Calculated properties

Si-site C at the commensurate B20 CoSi(001)/TiN(111) heterointerface, Ti-terminated on the TiN side, area per solute 1.15 nm², supercell with 6:15 surface cells, rotation angle 0°, in-plane strains in TiN of 1.5% and -2.4% by DFT (PBEsol) (remark: not checked against measurements; an idealized interface, with no sites tried inside the TiN; the interface was relaxed in a higher electronic state) -> E_seg at the most stable segregation site, relative to a substitutional site in bulk CoSi (negative if bound) -2.24 eV